Calculated properties

HSE06 on r2SCAN geometries gives the nearest metal to an H on metal at an O vacancy holding one H (charge -1; with two electrons trapped on metals) in glassy InGaZnO4 (remark: such values missed their lab check, which had only other elements; a learned potential made the glass; most sites may ionize in a larger cell; some sites include a lasting rearrangement of the glass; most sites are probably less stable than at charge +1) a 13-site mean of the magnitude of C_Q = eQV_zz/h for In-115 where the atom in question is In of 300 MHz, a smallest ¹¹⁵In NMR quadrupolar coupling magnitude C_Q among 13 sites where the atom in question is indium of 97 MHz, a largest absolute ¹¹⁵In quadrupole coupling constant C_Q among 13 sites where the atom is In of 434 MHz, a standard deviation (1σ) of the magnitude of the ¹¹⁵In quadrupolar coupling constant C_Q over 13 In sites of 93 MHz, a size of the quadrupole coupling C_Q of ¹¹⁵In (mean over the 5 sites where it's bonded to 4 O and 1 H) of 292 MHz and a size of the quadrupole coupling C_Q of ¹¹⁵In (mean over the 6 sites where it's bonded to 5 O and 1 H) of 263 MHz.